First-principles data

methylated a-SiO₂ representing SiOCH, with surface densities of 2.8 nm⁻² for Si-CH₃ and 1.4 nm⁻² for OH, reaction C-H* + RuO4 → C-(RuO4·H)* at a full inhibitor layer of butyltrihydroxysilane (bound by Si(nBu)(OH)3 → SiC4H11O3* + H*; 2.8 per nm²), less one molecule per cell,, 1.45 nm² slab cell, gas phase at 10 Pa; transition-state theory on optB88-vdW//r2SCAN+rVV10 (remark: not checked against measurements; one patch of a glass that a learned potential made; the slab may have a lower form; with estimated vibrations); log₁₀ of the net reaction rate per surface site (s⁻¹) at 150 °C, side reactions ignored -6.0; log₁₀ of the net reaction rate per surface site (s⁻¹) at 250 °C, side reactions ignored -5.1; log₁₀ of the net reaction rate per surface site (s⁻¹) at 350 °C, side reactions ignored -5.7